First-principles data

Crystal, Symmetry, Case, Functional, Remark, Result
the aqueous cleavage of the Si-O bond of Si(OH)3-OTi(OH)3 (a cluster model of a silicate of Ti) by water (helped by H3PO4), -, "3 further explicit waters, etchant at 1 mol/L, associative path", ωB97M-V/SMD//B3LYP-D4, "this method missed its lab check; includes the metal's uptake of water; the metal may hold too few waters; forms with a further bridge, which can be much lower, were left out", electronic energy of the reactant complex relative to the separated reactants -113.7 kJ/mol; electronic energy of the first transition state relative to the separated reactants (Si-O forms and 2 H transfers) -37.6 kJ/mol; electronic energy of the intermediate relative to the separated reactants (adduct) -41.2 kJ/mol; electronic energy of the second transition state relative to the separated reactants (Si-O breaks) -24.8 kJ/mol; electronic energy of the product complex relative to the separated reactants -80.2 kJ/mol
Si on C's site near the interface of SiO2 on the polar faces of 4H-SiC (model 3), -, "5.8 Å into the 4H-SiC from interface 2, the C face, (000-1), of 4H-SiC against SiO2, at a site bonded to 4 Si", r2SCAN, one site in one model; one charge is only metastable; the same calculation in HSE06 missed its lab check, transition level above valence band of 4H-SiC (+2/+1) -0.30 eV
SiIN(CH3)2* dissociation into N(CH3)2* and SiI* on the Si/Ti-terminated Ti5Si3(0001) surface, -, -, rev-vdW-DF2, this method missed its lab check; the program warned about an electronic state, activation barrier from the adsorbed reactant 1.12 eV
HfZrO4, Pc, "complex formed by C incorporated on the O sublattice and Sc incorporated on the Hf sublattice, polar orthorhombic phase, Hf and Zr in alternate (001) planes, charge 0, spin 1/2, on the O site with 2 Hf and 1 Zr at a mean 2.11 Å, about C1 symmetry, nucleus: Hf with 6 O at 2.09 to 2.39 Å and 1 C at 2.23 Å, 2.23 Å from the atom with the most spin", DD-PBE0 on HSE06 geometries, this charge is never the stable one, net spin on the atom (in its Voronoi cell) 0.082 electrons
bixbyite In2O3, Ia-3, "Tc on In's site, charge +2, spin 1, on the In site with 6 O at a mean 2.19 Å, about C2 symmetry, nucleus: In with 6 O at 2.15 to 2.34 Å, 3.4 Å from the atom with the most spin, mean of 2 alike", r2SCAN on HSE06 geometries, the isotropic part lacks core polarization, isotropic ¹¹⁵In hyperfine coupling a 75.1 MHz; axial ¹¹⁵In hyperfine coupling b (A∥ = a + 2b) 1.81 MHz
"atomic I on Ir(111) pre-covered by 1,1,1,5,5,5-hexafluoropentane-2,4-dionate at 1.9 per nm²", -, "1.61 nm² cell, hfac: hexafluoroacetylacetonate", rev-vdW-DF2, -, net Bader charge on the adsorbate 0.14 e; work function change on adsorption -0.32 eV; highest harmonic wavenumber of the adsorbate 131 cm-1
homogeneous gas-phase protolytic reaction between SiHBr3 and H2 producing SiH2Br2 and HBr, -, -, r2SCAN-D4//ωB97X-D3(BJ), the same calculation in ωB97M-V missed its lab check on activation energies, "activation enthalpy at 298 K (from separated reactants, singlet path) 207.6 kJ/mol"
reaction Ru(chd)(CO)3* → Ru(cyclo[CH2CHCHCHCHCH])(CO)3* + H* on Ru/Si-terminated CsCl-type RuSi(110), -, "chd: 1,3-cyclohexadiene", rev-vdW-DF2, "the barrier may be too low, as DFT didn't follow the whole path; the barrier may be far too high, as the path may not begin at the reactant's lowest pose", zero-point correction to the forward barrier -0.18 eV
rutile TiO2 codoped with 4 Mg_Ti and 8 Sb_Ti per 12 f.u., -, "lowest-energy configuration found, relaxed to zero stress, space group P42/mnm", PBEsol, not checked against measurements, "lowest zone-center optical phonon (36-atom cell, no LO-TO splitting) 97 cm-1; highest zone-center optical phonon (36-atom cell, no LO-TO splitting) 760 cm-1"
baddeleyite (ZrO2), -, "complex formed by C incorporated on the O sublattice and Y incorporated on the Zr sublattice, charge 0, spin 1/2, on the O site with 3 Zr at a mean 2.09 Å, about C1 symmetry, nucleus: Zr with 6 O at 2.09 to 2.31 Å and 1 C at 2.25 Å, 2.25 Å from the atom with the most spin", DD-PBE0 on HSE06 geometries, the isotropic part is numerically unsure by about 3 MHz; the isotropic part lacks core polarization, isotropic ⁹¹Zr hyperfine coupling a 11.2 MHz
2H-MoTe2 (P63/mmc) with V on 2% of the Mo sites (2.6×10²⁰ cm⁻³), -, "bulk layered crystal, periodic array of neutral dopants, at the undoped r2SCAN+rVV10 lattice, no spin-orbit coupling", LAK on r2SCAN+rVV10 geometries, "the same calculation in HSE06 missed its lab check; the mass is rough, as the band is strongly mixed; the sampled k-points may miss some valleys", optical effective mass of the holes 1.44 m_e; unscreened plasma energy 0.498 eV
"splitting of RhCl(CO)2* into Rh(CO)2* and Cl* on Si-terminated RhSi(011) in the MnP structure type, indexed with b < a < c, precovered by 12.6 Si per square nanometre", -, cell cross-section 1.58 nm^2, optB88-vdW//rev-vdW-DF2, the same calculation in rev-vdW-DF2 missed its lab check on clean surfaces' barriers; the saddle has no imaginary mode on a rigid slab; the search may have missed a lower arrangement of the layer; the saddle is mainly another motion than the bond's breaking, "energy of the transition state relative to the gas-phase reactant -2.99 eV; energy of the transition state less that on the clean surface, both relative to the gas 0.37 eV"
Ni3Al, Pm-3m, "N trapped at a vacancy of Ni, N next to 5 Ni", RPBE on rescaled r2SCAN geometries, "not checked against measurements; run without spin, though r2SCAN would give the crystal moments", "binding energy of interstitial N to the vacancy (positive if they attract, without zero-point energy) 0.36 eV; binding energy of interstitial N to the vacancy (positive if they attract, with zero-point energy from r2SCAN) 0.37 eV"
zinc-blende ZnSe, F-43m, "interstitial K, with the pure elements as reservoirs", HSE06, a lower state may be missing; not checked against measurements, formation energy with Fermi level in mid gap 1.52 eV; most stable charge with Fermi level in mid gap 1 e; formation energy with Fermi level at valence band top (charge +1) 0.31 eV
a free-standing (100) film of 6 cation layers cut from polar orthorhombic (Pca21) Hf0.5Zr0.5O2, -, "polar axis c, Hf and Zr in alternate planes, 1×2 cell, bare, doped with 2 La for Hf and 1 O vacancy per 51 Å² cell, dopants in the outermost cation layer at the face with the lower vacuum level before doping", r2SCAN+rVV10, not checked against measurements; the doped film is only metastable, mean change on doping in the bond vectors of cation layer 1 (counted from the face with the higher vacuum level before doping) 0.02 Å; mean change on doping in the bond vectors of cation layer 2 (counted from the face with the higher vacuum level before doping) 0.03 Å; mean change on doping in the bond vectors of cation layer 3 (counted from the face with the higher vacuum level before doping) 0.05 Å; mean change on doping in the bond vectors of cation layer 4 (counted from the face with the higher vacuum level before doping) 0.16 Å; mean change on doping in the bond vectors of cation layer 5 (counted from the face with the higher vacuum level before doping) 0.41 Å; mean change on doping in the bond vectors of cation layer 6 (counted from the face with the higher vacuum level before doping) 0.97 Å
the gas-phase ligand exchange TaH(CH3)3Cl + BH3 → TaH2(CH3)3 + BH2Cl, -, -, collision-limit rate theory on ωB97M-V//ωB97X-D3(BJ), "not checked against measurements; no saddle was found, and the real rate may be far lower; the pair may be trapped as a complex", "log10 of an upper bound on the rate constant in cm³ molecule⁻¹ s⁻¹ (100 °C, high-pressure limit) -18.8; log10 of an upper bound on the rate constant in cm³ molecule⁻¹ s⁻¹ (200 °C, high-pressure limit) -16.4; log10 of an upper bound on the rate constant in cm³ molecule⁻¹ s⁻¹ (300 °C, high-pressure limit) -14.9; log10 of an upper bound on the rate constant in cm³ molecule⁻¹ s⁻¹ (400 °C, high-pressure limit) -13.8"
"amorphous multicomponent oxide with In, Ga and Zn cations in a mole ratio of 3:2:1", -, "O atom (bonded to 2 In and 1 Ga; 3.74 Å from the defect) at an O vacancy holding one H (charge -1; as H on metal; the missing O was bonded to 3 In; nearest metals In at 1.9 Å, In at 2.0 Å, In at 2.4 Å, In at 3.0 Å and Ga at 3.5 Å)", r2SCAN, "not checked against measurements; a learned potential made the glass; metals trap two of the electrons, and in HSE06 such forms are almost never as stable as charge +1; without the cell's charged background, about 0.2 eV higher per unit of positive charge; with the core hole its sign may differ", initial-state O 1s binding-energy shift (relative to its element's mean in the defect-free film) -0.07 eV; initial-state O 1s binding-energy shift (relative to the same atom without the defect) -0.11 eV
monoclinic HfO2, P21/c, "complex formed by Al incorporated on the Hf sublattice and Y incorporated on the Hf sublattice, charge -1, spin 1/2, about C1 symmetry, nucleus: O with 3 Hf at 2.04 to 2.13 Å, 4.9 Å from the atom with the most spin", HSE06, "this charge is never the stable one; the sign means little, as η is near 1", quadrupole coupling eQVzz/h of ¹⁷O -0.67 MHz; field-gradient asymmetry η 0.98
silicon (100) surface in the 2×1 reconstruction with one fluorine atom at each end of every dimer, -, "etch step (*Si)2(*SiF)SiF + ClF(g) → (*Si)2SiF2 + *SiClF (ClF breaking the Si-Si dimer bond), supercell cross-section 1.18 nm²", r2SCAN+rVV10, the molecule's second half may instead land elsewhere or escape, length of the new Si-F bond in the product 1.58 Å; length of the new Si-Cl bond in the product 2.02 Å
HfB2, P6/mmm, "Co on B's site, rich limits set by the pure elements or spontaneous vacancies, ignoring other compounds", RPBE on r2SCAN geometries, not checked against measurements; may not be converged with the cell's size, "solution energy (Hf-rich, Co from bulk Co) 1.16 eV; solution energy (B-rich, Co from bulk Co) 2.62 eV"
the reaction O2* → 2 O* on Rh(211) precovered with 1.7 acac per nm², -, "1.78 nm² cell, acac: acetylacetonate", rev-vdW-DF2, not checked against measurements; an adsorbed state may be short-lived, reaction energy (each species adsorbed separately) -2.44 eV
p(2×2) asymmetric-dimer reconstruction of bare Ge(100), -, "etch step (*Ge)2(*GeI)GeI → the surface without it + GeI2(g) (GeI2 leaving, with its neighbour's I; once the site has reacted with 1 I2), 1.28 nm^2 surface supercell", r2SCAN+rVV10, a structure isn't fully relaxed; the saddle covers only part of the step, zero-point correction to the activation barrier -0.03 eV
amorphous In-Ga-Zn oxide (In:Ga:Zn = 2:1:2), -, "O atom (bonded to 3 In and 1 Ga; 2.49 Å from the defect) at an O vacancy (charge 0; the missing O was bonded to 2 In and 1 Ga; nearest metals In at 1.5 Å, In at 2.0 Å, Ga at 2.1 Å, Ga at 3.2 Å and Zn at 3.4 Å)", HSE06 on r2SCAN geometries, such values missed their lab check; a learned potential made the glass, quadrupole coupling C_Q of ¹⁷O -2.70 MHz
"fluorinated wz-ZnO(10-10), 11.9 F nm⁻²", -, "ligand transfer F* + AlF(CH3)2 → CH3* + AlF2(CH3), which hands CH3 to a top Zn atom (originally bonded to 4 F and 1 O), 1.34 nm^2 surface supercell", rev-vdW-DF2//r2SCAN+rVV10, "r2SCAN+rVV10 missed its lab check on barriers; a higher saddle may lie on the way; a more strongly bound state lies off this path; the surface is metastable, as it has a lower form", "overall barrier (largest rise from any state to a later one, desorption included) 1.40 eV"
"SiH3CH3(ads) → SiH2CH3(ads) + H(ads) on C54 TiSi2(111) (Si termination, N(CH3)2 precoverage 3.7 nm⁻²)", -, cell cross-section 1.36 nm^2, rev-vdW-DF2, "this method missed its lab check on clean surfaces' barriers; the barrier may be too high, as the path starts above the reactants' lowest state; the layer rearranges into a higher form than its reference, and a lower one may exist; it binds differently on the clean surface; the clean surface's value is doubtful", "energy of the transition state less that on the clean surface, both relative to the gas 0.83 eV"
GaN, -, "complex formed by As incorporated on the N sublattice and Fe incorporated on the Ga sublattice, charge +1, spin 2, about C3v symmetry, nucleus: N with 1 Fe at 1.91 Å and 3 Ga at 1.95 to 1.98 Å, 1.91 Å from the atom with the most spin, mean of 3 alike", HSE06, "may be spin-contaminated; the sign means little, as η is near 1", quadrupole coupling eQVzz/h of ¹⁴N 0.58 MHz; field-gradient asymmetry η 0.91
"amorphous multicomponent oxide with In, Ga and Zn cations in a mole ratio of 5:1:6", -, "Zn atom (bonded to 4 O; 3.68 Å from the defect) at an O vacancy (charge +2; the missing O was bonded to 1 In, 1 Ga and 2 Zn; nearest metals Zn at 1.9 Å, Zn at 2.2 Å, Ga at 2.4 Å, In at 2.6 Å and Zn at 3.1 Å)", r2SCAN, "not checked against measurements; a learned potential made the glass; without the cell's charged background, about 0.2 eV higher per unit of positive charge; with the core hole its sign may differ", initial-state Zn 1s binding-energy shift (relative to its element's mean in the defect-free film) 0.00 eV; initial-state Zn 1s binding-energy shift (relative to the same atom without the defect) -0.20 eV
"near-interface Ga dangling bond backed by three As, Al2O3 on In0.5Ga0.5As(110)", -, "1.2 Å into the In0.5Ga0.5As from interface 1, the upper (110) face of In0.5Ga0.5As against Al2O3, total charge 0, reaction: Ga-H + H2O → Ga-OH + H2", r2SCAN + harmonic transition-state theory, one path at one site in one model; the products have a lower arrangement; only H's modes are counted; no tunnelling; not checked against measurements, "kinetic isotope effect on the reverse rate, hydrogen over deuterium (at 125 °C) 1.6; kinetic isotope effect on the reverse rate, hydrogen over deuterium (at 400 °C) 1.7"
Zr(CH3O)(MeCp)2 adsorbed on Al-terminated D023-ZrAl3(110), -, -, RPBE//rev-vdW-DF2, "the same calculation in rev-vdW-DF2 missed its lab check; some starts fell apart, so it may be short-lived", "formation energy (against Zr(s), CH4(g), H2O(g) and H2(g)) 12.51 eV"
reactant complex for gas-phase oxidative addition of HBr to Mo(CO)5 to give MoHBr(CO)5, -, multiplicity = 1, PBE0-D3(BJ)//ωB97X-D3(BJ), not checked against measurements, enthalpy at 298 K relative to the separated reactants -61.6 kJ/mol
aqueous cleavage of the Si-O bond of Si(OH)3-OB(OH)2 (a cluster model of borosilicate glass) by HF with HCl, -, "3 extra explicit H2O, [preassociated etchant] = 1 M, associative alternative to the lowest-energy path found", LC-ωPBE-D3(BJ)/SMD//B3LYP-D4, this method missed its lab check, Gibbs energy barrier at 25 °C (largest rise from the reactants or any minimum reached first) 56.2 kJ/mol
HfO2 (polar orthorhombic Pca2₁) doped with Ba on 6.25% of the cation sublattice and charge-balanced by vacancies on 3.12% of O sites, -, "(111)-oriented film at -2% biaxial strain, single Hf30Ba2O62 special quasirandom structure, lowest unconstrained polarization-switching path found for 32 formula units", r2SCAN, not checked against measurements; the path passes a structure below both polar states, switching barrier 17.2 meV per formula unit